Simulation summary

| Crystal | Space group | Case | Method | Remark | Result |
|---|---|---|---|---|---|
| CsCl-type AlY | - | neutral point defect Al_Y, periodic cell with 32 atoms | DFT (PBEsol) | - | near-Fermi-level density of states (DOS, window half-width ≈ 0.4 eV) 0.446 states/eV per atom |
| tetragonal In₅Ti₂ | P4/mbm | - | r²SCAN+rVV10 | - | near-Fermi-level density of states (DOS, window half-width ≈ 0.4 eV) 0.617 states/eV per atom |
| Sr2Au4CuSi3 | P-4m2 | Ag substituting for Au (site 2 of 3), 1 in 12 | BLYP | - | near-Fermi-level density of states (DOS, window half-width ≈ 0.4 eV) 0.350 states/eV per atom |
| Cr3Ni5 | Cmmm | - | DFT (r2SCAN) | doubtful | near-Fermi-level density of states (DOS, window half-width ≈ 0.4 eV) 1.052 states/eV per atom; spin polarisation near the Fermi level 20.08 %; max. atomic spin moment ms 2.668 Bohr magnetons |
| orthorhombic Mn₂CrC | Cmcm | neutral point defect V_C, periodic cell with 24 atoms | DFT (r2SCAN) | - | near-Fermi-level density of states (DOS, window half-width ≈ 0.4 eV) 0.918 states/eV per atom |
| rhombohedral AuPd₂Ca₄ | R3̄m | neutral point defect V_Pd, periodic cell with 28 atoms | WC | - | near-Fermi-level density of states (DOS, window half-width ≈ 0.4 eV) 0.567 states/eV per atom |
| hexagonal SnFe₃Ta₂ | P6₃/mmc | point defect In_Sn, substituted fraction x = 1/6 | DFT (r2SCAN) | - | near-Fermi-level density of states (DOS, window half-width ≈ 0.4 eV) 0.773 states/eV per atom; spin polarisation near the Fermi level 41.82 %; net spin magnetization integrated over the cell 37.79 Bohr magnetons; max. atomic spin moment ms 2.353 Bohr magnetons |
| trigonal Ag₇Au₂ | P3̄1m | point defect Pt_Ag (next to 10 Ag and 2 Au), substituted fraction x = 1/21 | DFT (PBEsol) | doubtful | near-Fermi-level density of states (DOS, window half-width ≈ 0.4 eV) 0.241 states/eV per atom |
| rhombohedral SnPd₅ | R32 | - | r²SCAN+SOC | - | near-Fermi-level density of states (DOS, window half-width ≈ 0.4 eV) 0.672 states/eV per atom |
| triclinic Sn₃Ti₂Se₁₀ | P1̄ | point defect Bi_Se (site 2 of 5), substituted fraction x = 1/20 | rVV10 | - | near-Fermi-level density of states (DOS, window half-width ≈ 0.4 eV) 0.300 states/eV per atom |
| hexagonal GaPdO₂ | P6₃/mmc | - | DFT (r2SCAN) | - | near-Fermi-level density of states (DOS, window half-width ≈ 0.4 eV) 0.135 states/eV per atom |
| trigonal Fe₂Cu₂Sr₃As₄ | P3̄m1 | - | hybrid DFT (HSE06) | - | near-Fermi-level density of states (DOS, window half-width ≈ 0.4 eV) 0.155 states/eV per atom; spin polarisation near the Fermi level -40.84 %; max. atomic spin moment ms 3.534 Bohr magnetons |
| CaPd4Ga6 | P-6m2 | Ni substituting for Pd (9-fold site), 1 in 12 | DFT (PBEsol) | - | near-Fermi-level density of states (DOS, window half-width ≈ 0.4 eV) 0.357 states/eV per atom |
| triclinic Zn₃Au₉La | P1̄ | neutral point defect La_Au (12-fold site), periodic cell with 26 atoms | DFT (PBEsol) | - | near-Fermi-level density of states (DOS, window half-width ≈ 0.4 eV) 0.367 states/eV per atom |
| cubic PbZn₃Se₄ | Pm3̄m | - | EV93 | - | near-Fermi-level density of states (DOS, window half-width ≈ 0.4 eV) 0.164 states/eV per atom |
| hexagonal Sr₅As₃ | P6₃/mcm | point defect Ge_As, substituted fraction x = 1/12 | DFT (LDA) | - | near-Fermi-level density of states (DOS, window half-width ≈ 0.4 eV) 0.232 states/eV per atom |
| hexagonal Nb₃S₄ | P6₃/m | Nb-site vanadium, substituted fraction x = 1/12 | r²SCAN+SOC | - | near-Fermi-level density of states (DOS, window half-width ≈ 0.4 eV) 0.424 states/eV per atom |
| tetragonal BiPt₆Mg | P4/mmm | - | DFT (r2SCAN) | - | near-Fermi-level density of states (DOS, window half-width ≈ 0.4 eV) 0.505 states/eV per atom |
| monoclinic Al₂NiPtCo₄ | C2/m | - | DFT (r2SCAN) | - | near-Fermi-level density of states (DOS, window half-width ≈ 0.4 eV) 0.779 states/eV per atom; spin polarisation near the Fermi level -60.53 %; max. atomic spin moment ms 1.661 Bohr magnetons |
| hexagonal Rh₆ZrGe₄ | P6̄m2 | neutral point defect Cᵢ, periodic cell with 33 atoms | hybrid DFT (HSE06) | - | near-Fermi-level density of states (DOS, window half-width ≈ 0.4 eV) 0.317 states/eV per atom |
| monoclinic AlCu₂Ti | P2/m | neutral point defect V_Cu (next to 4 Al, 6 Cu and 2 Ti), periodic cell with 36 atoms | DFT (r2SCAN) | - | near-Fermi-level density of states (DOS, window half-width ≈ 0.4 eV) 0.741 states/eV per atom |
| tetragonal Ti₅Ba₂O₉ | P4/mmm | - | HSE12s | - | near-Fermi-level density of states (DOS, window half-width ≈ 0.4 eV) 0.255 states/eV per atom |
| monoclinic Mo₃NbS₃Se₅ | Cm | neutral point defect V_Mo (next to 2 S and 4 Se), periodic cell with 24 atoms | DFT (LDA) | - | near-Fermi-level density of states (DOS, window half-width ≈ 0.4 eV) 0.504 states/eV per atom |
| orthorhombic Ag₅Au₅Ba₂ | Pmmm | neutral point defect V_Ba (next to 12 Ag and 6 Au), periodic cell with 24 atoms | DFT (PBEsol) | - | near-Fermi-level density of states (DOS, window half-width ≈ 0.4 eV) 0.324 states/eV per atom |